First-principles data

| Formula | Space group | System | Functional | Remark | Result |
|---|---|---|---|---|---|
| clean Ru(0001) surface | - | C atom (bonded to 3 H and Si; one of 2 alike) of intact adsorbed SiMe2(NMe2)2, θ = 0.99 nm⁻² | PBEsol ΔSCF on r2SCAN+rVV10 geometries | its lab check passed, but had no case like this; the hole is probably overscreened in this small cell | binding energy of the C 1s photoemission line (zero at the Fermi level, calibrated using one measured line) 284.42 eV |
| amorphous InGaZnO4 of low density (5.53 g/cm³) | - | Ga atom (bonded to 4 O; 3.58 Å from the defect) at interstitial H (charge -1; as H on metal; nearest metals In at 1.8 Å, In at 2.3 Å, Ga at 3.2 Å, Zn at 3.5 Å and Ga at 3.5 Å) | DFT (r2SCAN) | such values missed their lab check; a learned potential made the glass; usually not the lowest form at this charge | ⁷¹Ga quadrupolar coupling constant C_Q -9.3 MHz; asymmetry parameter η of the electric field gradient tensor 0.83 |
| α-quartz SiO2 | P3221 | interstitial Ag, charge 0, spin 1/2, about C2 symmetry, nucleus: O with 2 Si at 1.62 to 1.63 Å, 2.96 Å from the atom with the most spin, mean of 2 alike | hybrid DFT (HSE06) | this charge is never the stable one | principal component of A(¹⁷O) with the smallest absolute value -12.3 MHz; ¹⁷O A-tensor eigenvalue of intermediate magnitude -12.4 MHz; oxygen-17 hyperfine interaction tensor eigenvalue farthest from zero -14.7 MHz; core spin-polarisation contribution to A_iso(¹⁷O) 0.25 MHz |
| Sn in place of one Mo atom 2.1 Å below the Mo(110) surface | - | - | rev-vdW-DF2 | this method missed its lab check on pure metals | formation energy of substitutional Sn on the Mo site (relative to bulk solid α-Sn and Mo) 0.90 eV; E_seg (vs. equivalent site 4.4 Å deep, negative when this site is preferred) 0.24 eV |